Calculated properties

Within r2SCAN+rVV10, the band of the bend of OH bonded to Hf and Si (the higher in wavenumber of 2 such; one mode per cell) at the reacting site after the step B-O-H* + Hf(NMe2)4 → B-O-Hf(NMe2)3* + HNMe2 (earlier: BCl3 binds at O-H and loses Cl as HCl, then H2O replaces the grafted group's Cl with OH, releasing HCl (twice)) on OH-terminated α-cristobalite SiO₂(101) with 4.9 single Si-OH groups per nm² (A_cell = 1.6 nm²) (remark: the product may have lower forms) is found to have a contribution of the assigned motion to the band of 74 %. Si–C acid hydrolysis by H₃O⁺(aq) in SiC or SiCO modeled as a Si(OH)₃-CH₂Si(OH)₃ cluster (3 more waters included explicitly, 1 mol dm⁻³ etchant, proceeds dissociatively) was studied in LC-ωPBE-D3(BJ)/SMD//B3LYP-D4 (remark: this method missed its lab check; no saddle was found, so a constrained structure stands in for it; probably too high, as the hydronium must stay beside the bond), where its Gibbs free energy of TS3 (Si–O bond formation with H transfer) relative to the separated reactants at 25 °C equals 166.1 kJ mol⁻¹. Within PBEsol + SOC + Landauer transport, Mo at the Σ3 (112)[1-10] symmetric tilt grain boundary in fcc Ir (substituting for Ir, 2.76 solute atoms per nm²) (remark: the same calculation in r2SCAN missed its lab check on pure metals' clean boundaries; the solute hardly binds there; the solute's site lies off the boundary plane; may not be converged) is found to have a segregation-induced change in GB specific resistance of 0.085 fΩ m², a Sharvin-corrected specific resistance of 0.686 fΩ m², an average electron reflection coefficient of 56.6 % and a Landauer conductance per unit area of 0.8246 ×10¹⁵ S/m². Within RPBE-D3(0) on r2SCAN+rVV10 geometries, atomic bromine (one atom) on freestanding 1L 1H-MoS₂ with one vacancy in the top S sublayer (remark: barely checked against measurements) is found to have an adsorption energy at the most favorable site (isolated-atom reference, positive if exothermic) of 2.34 eV, an E(adsorbed) − E(sheet) − ½E(Br₂), deepest site of -1.22 eV and a lowest-energy-site energy relative to adsorption on the pristine layer of -1.62 eV. Within ωB97X-D3(BJ), gaseous MgCl(NEtMe) (name: chloro(ethylmethylamido)magnesium) is found to have a r(Mg-Cl) of 2.187 Å, a r(Mg-N) of 1.889 Å and an angle subtended at Mg by Cl and N of 177 degrees. Within r2SCAN with semicore states, a Ga atom (bonded to 4 O at 1.82 to 1.86 Å) in amorphous In-Ga-Zn oxide (In:Ga:Zn = 3:2:1) (defect-free, quenched sample 7) (remark: such values missed their lab check; a learned potential made the glass; the sign means little, as η is near 1) is found to have a ⁷¹Ga quadrupole coupling C_Q (eQV_zz/h) of 8.9 MHz. the reactant complex of the gas-phase ligand exchange Cu(P(CH3)3)(acac) + BH3 → CuH(P(CH3)3) + BH2OC(CH3)(CHC(CH3)(O)) (singlet; acac: acetylacetonate) was studied in ωB97M-V//ωB97X-D3(BJ) (remark: not checked against measurements), where its H − H(separated reactants) at 298 K equals -116.5 kJ mol⁻¹. Within optB88-vdW on rev-vdW-DF2 geometries, an ordered monolayer of the carboxylic acid C7HF5O2 (R-COOH → RCOO* + ½ H2, R = pentafluorophenyl) on clean Au(111) (surface density 3.92 molecules per nm², 2 in each cell) (remark: not checked against measurements; noisy by about 0.05 eV; without the herringbone reconstruction) is found to have a work function Φ of the uncoated substrate of 5.51 eV. Within HSE06, a substitutional mercury impurity at the aluminum site (Hg_Al) in α-alumina (space group No. 167) (M_tot = 2 μ_B at q = +1, M_tot = 1 μ_B at q = 0) (remark: such values missed their lab check) is found to have a full width at half maximum of the emission band at 0 K for electron capture at charge +1 of 0.61 eV. Within HSE06, tantalum in an interstitial position (Taᵢ) in ordered Sc₀.₁₂₅Al₀.₈₇₅N (space group No. 8) (ordered alloy) (remark: a lower state may be missing; spin-orbit coupling matters here, and is left out; less sure for a partly filled d or f shell; a charge may not be stable; the host's gap may be too narrow; this method missed its lab check) is found to have a (2-/-) level relative to the valence band maximum of 5.15 eV, a (2-/-) level's depth below the conduction band minimum of 0.19 eV, a (3-/2-) level relative to the valence band maximum of 5.31 eV and a (3-/2-) level's depth below the conduction band minimum of 0.03 eV. The silicon–titanium complex (Si_Hf–Ti_Hf) in HfO₂ (hafnium oxide) (space group No. 29) (most stable geometry for each charge state) was studied in DD-r2SCAN (remark: the supercell may bias an open shell's anisotropy; not checked against measurements), where its lowest principal elastic dipole moment at charge -1 and E_F = E_v (positive sign: defect expands the lattice) equals -16.0 eV, its intermediate principal value of the elastic dipole tensor (positive = expansive) for charge state -1, Fermi level at the VBM equals -10.5 eV and its largest elastic dipole eigenvalue at charge -1, Fermi energy at the valence-band maximum (positive if the lattice expands) equals 5.0 eV. the fourth transition state (TS4) of OH⁻ attack on the Si-N bond of the silicon nitride model cluster Si(NH₂)₂(OH)-NHSiH₃ in water (6 further explicit waters, etchant at 1 mol/L, associative path; at this point: H transfer) was studied in ωB97M-V/SMD//B3LYP-D4, where its Wiberg bond order between the central Si and the leaving N equals 0.49, its intrinsic atomic orbital (IAO) charge on the Si center equals 1.74 e and its IAO-derived partial atomic charge on the N being displaced equals -1.04 e. An O atom (neighbours Ga at 1.84 Å (which has 4 O), Zn at 2.01 Å (3 O), Zn at 2.07 Å (4 O), In at 2.23 Å (6 O); 2.29 Å from the defect) at an O vacancy (charge +2; the missing O was bonded to 1 Ga and 2 Zn; nearest metals Zn at 2.0 Å, Ga at 2.4 Å, Zn at 2.7 Å, Zn at 2.8 Å and Ga at 3.3 Å) in amorphous multicomponent oxide with In, Ga and Zn cations in a mole ratio of 2:1:3 (1 eV line broadening, absolute energy scale set by the measured peak of ZnO) was studied in LAK with a full core hole on r2SCAN geometries (remark: such values missed their lab check; a learned potential made the glass; includes a lasting rearrangement of the glass), where its photon energy at which the O K-edge absorption cross section first reaches 0.25 Mb equals 532.11 eV, its normalized first moment of the O K-edge XAS spectrum over 528–548 eV equals 538.55 eV, its position of the 1st of 3 absorption peaks at the O K edge equals 533.5 eV, its O K-edge XAS peak position (peak 2 of 3) equals 537.5 eV and its energy of the 3rd of 3 absorption maxima at the oxygen K edge equals 546.7 eV. The silver–vacancy complex (Ag_Zn–v_O) in wurtzite zinc oxide (space group No. 186) (M_tot = 0 μ_B at q = +1, M_tot = 1 μ_B at q = 0) was studied in DD-r2SCAN (remark: one charge is never the lowest (negative U)), where its (0/+) level relative to the valence band maximum equals 2.19 eV and its (0/+) level's depth below the conduction band minimum equals 1.16 eV. wurtzite GaN co-doped with Ca (4.17% of cation sites) and Sn (4.17% of cation sites) (unstressed single-domain crystal, disorder represented by a single Ga₄₄Ca₂Sn₂N₄₈ quasirandom cell) was studied in LDA (remark: not checked against measurements), where its stiffness coefficient C11 equals 337 GPa, its stiffness coefficient C12 equals 134 GPa, its stiffness coefficient C13 equals 104 GPa, its stiffness coefficient C33 equals 364 GPa and its stiffness coefficient C44 equals 87 GPa. Within RPBE on r2SCAN geometries, Zr-site In in amorphous Cu₅₀Zr₅₀ (sample mean, one value per site) (remark: not checked against measurements; a learned potential made the glass; only 1 site gave a value) is found to have a substitutional formation energy referenced to bulk In and bulk Zr of -0.14 eV. Within r2SCAN+rVV10, antipolar Pbca-HfO₂ with 6.25% of the host cations replaced by silicon and 6.25% by tin (fully relaxed, single Hf₂₈Si₂Sn₂O₆₄ SQS) (remark: not checked against measurements; the polar phase is strongly distorted) is found to have a total energy difference with respect to the polar Pca2_1 polymorph of 19.8 meV per formula unit. A substitutional tungsten impurity at the titanium site (W_Ti) in Ti₂AlC (space group No. 194) was studied in optB86b-vdW on r2SCAN geometries (remark: not checked against measurements), where its dissolution energy of W with elemental bulk W and Ti as reference states equals 0.66 eV. the aqueous cleavage of the Sn-O bond of Sn(CH3)(OH)2-OSn(OH)2CH3 (a cluster model of a tin-oxo resist) by Cl⁻ (3 added explicit waters, c(etchant) = 1 mol/L, via initial addition of the new group to the metal) was studied in PBE0-D3(BJ)/SMD//B3LYP-D4 (remark: this method missed its lab check; the metal has fewer neighbors than in many solids, so may react far more easily than its film; the metal may hold too few waters; ωB97M-V's barriers on metals are below measured ones; forms with a further bridge, which can be much lower, were left out), where its log10 of the per-bond transition state theory rate in s⁻¹ at 25 °C in 1 M etchant equals 7.8. In at the Σ13 (31-40)[0001] symmetric tilt grain boundary in hcp Ru (one solute atom per 0.83 nm²) was studied in RPBE (remark: only its sign in r2SCAN was checked against measurements; the host has moments that may be an artifact), where its solute-induced change in the work of separation per solute atom in the Rice-Wang model, solute staying where cleavage leaves it (negative = embrittling) equals -1.13 eV. gaseous GaCl2(hfac)⁻ (doublet, anion of: dichloro(hexafluoroacetylacetonato)gallium) was studied in ωB97X-D3(BJ), where its distance between the central Ga atom and a coordinating Cl atom equals 2.173 Å, its distance between the central Ga atom and a coordinating O atom equals 1.857 Å, its Cl–Ga–Cl valence angle equals 112 degrees, its smallest Cl–Ga–O bond angle equals 110 degrees, its largest Cl–Ga–O bond angle equals 111 degrees and its O–Ga–O valence angle equals 102 degrees. Within optB88-vdW//rev-vdW-DF2, the bond-breaking step CHCHCHCHCHCCHCH* → CHCHCHCHCCHCH* + CH* on η2-CuAl(001) (b < c < a) terminated in Al/Cu (remark: not checked against measurements) is found to have a ΔE_r (each adsorbed species calculated separately) of 0.40 eV. Within r2SCAN+rVV10, the reaction Zn-O + HF → Zn-F + H-O of one molecule with one Zn-O bond in glassy Zn₂SiO₄ (representative Zn–O bond of 2.05 Å, attacked Zn 4-coordinated by O, leaving O bonded to 1 Si and 2 Zn at 104° and 116° to the bond, product state) (remark: a learned potential made the glass; other bonds change too) is found to have a QTAIM charge of the attacked Zn center of 1.35 e, a leaving O Bader charge of -1.48 e, a QTAIM charge of the molecule's F atom of -0.78 e and a Bader charge q(H) of the transferred atom of 0.66 e. Si-terminated C49-TiSi₂(021) with Ta in place of one Si atom 0.3 Å below the surface (axis setting a < c < b) was studied in BEEF-vdW on rescaled rev-vdW-DF2 geometries (remark: the same calculation in rev-vdW-DF2 missed its lab check on pure metals; the real surface would probably be partly covered by its own adatoms), where its E_sub (Ta replacing Si, solid Ta and Si as references) equals 1.93 eV and its segregation energy E_seg with respect to the same type of site at a depth of 5.1 Å (negative if this site is favoured) equals -0.29 eV. A C atom (in C2F3O2; bonded to 2 O and C) of the adsorbed product of the step OH* + CF3COOH → O2CCF3* + H2O on hydroxylated β-Ga₂O₃(010) surface with 5.8 terminal and 5.8 bridging OH groups per nm² (adsorbate coverage of 0.73 per nm²) was studied in r2SCAN on r2SCAN+rVV10 geometries (remark: the product may have lower forms; less sure, as electrons probably drifted into a level that the hole pulls down), where its Bader charge of C with the core hole (hole charge included) equals 0.52 e and its core-hole-induced increase in the adsorbate's Bader electron count (overestimates CT) equals 0.24. A substitutional iron impurity at the germanium site (Fe_Ge) in rutile germanium dioxide (space group No. 136) (charge -1, spin 5/2, about D2h symmetry, nucleus: Ge with 6 O at 1.83 to 1.92 Å, 3.44 Å from the atom with the most spin, mean of 4 alike) was studied in HSE06 (remark: the isotropic part lacks core polarization), where its principal HFCC A(⁷³Ge), smallest in magnitude equals -0.48 MHz, its germanium-73 hyperfine tensor eigenvalue with the middle absolute value equals -0.52 MHz and its ⁷³Ge principal hyperfine coupling constant (largest in magnitude) equals -0.79 MHz. Within HSE06 on r2SCAN geometries, a Ga atom (bonded to 5 O; 3.71 Å from the defect) at an O vacancy (charge +2; the missing O was bonded to 3 Ga; nearest metals Ga at 1.5 Å, Ga at 2.0 Å, Ga at 2.8 Å, Ga at 3.0 Å and Ga at 3.4 Å) in amorphous Ga-Zn oxide (Ga:Zn = 5:1) (remark: such values missed their lab check; a learned potential made the glass) is found to have a ⁷¹Ga quadrupole coupling C_Q (eQV_zz/h) of 20.0 MHz. Within HSE06, a vacancy on an O site with F incorporated, near the interface of SiO₂ on Si(001) (structure model 2) (depth in Si = 0.8 Å, relative to interface 1) (remark: one site in one model) is found to have a M_tot (spin) for charge state -1 of 0.00 μ_B, a shortest bond length of the F atom, to Si, charge state -1 of 1.639 Å and a net atomic charge on the F atom from IAO population analysis, charge state -1 of -0.57 e. Within r2SCAN, Sb_i in amorphous AlN (charge state 0, averaged over the lowest-energy site in each cell) (remark: not checked against measurements; a learned potential made the glass; charge or spin leaves the guest in some cells; the glass settled further in some cells) is found to have an E_sol vs. bulk Sb of 3.27 eV and a solution energy relative to an isolated Sb atom of 0.72 eV. Ga_i in amorphous TiB₂ (relaxed from the largest voids, site-averaged) was studied in RPBE on r2SCAN geometries (remark: the same calculation in r2SCAN missed its lab check; a learned potential made the glass; other atoms move most in some hops; the glass settled further at some sites; an estimate, as the glass settled further at some sites; single hops understate the barrier to diffusion), where its solution energy at the easiest hop's saddle against bulk Ga equals 2.24 eV. Within r2SCAN, a Zn atom (bonded to 4 O; 2.41 Å from the defect) at interstitial H (charge -1; as H on metal; nearest metals Zn at 1.6 Å, In at 1.9 Å, Zn at 2.4 Å, Zn at 3.1 Å and Zn at 3.4 Å) in amorphous In-Zn oxide (In:Zn = 1:3) (remark: such values missed their lab check; a learned potential made the glass; usually not the lowest form at this charge; the sign means little, as η is near 1) is found to have a zinc-67 quadrupolar coupling C_Q of 30.0 MHz and a quadrupolar asymmetry of 0.96. Within binary-encounter-Bethe (BEB) theory on G0W0 levels//ωB97X-D3(BJ), gaseous MoCl3(NMe2) (name: trichloro(dimethylamido)molybdenum) (remark: not checked against measurements) is found to have a 70 eV total electron ionisation (EI) cross-section of 24.0 Å², a 100 eV total electron ionisation (EI) cross-section of 23.1 Å², a 200 eV total electron ionisation (EI) cross-section of 18.1 Å², a 500 eV total electron ionisation (EI) cross-section of 10.5 Å² and a 1000 eV total electron ionisation (EI) cross-section of 6.31 Å².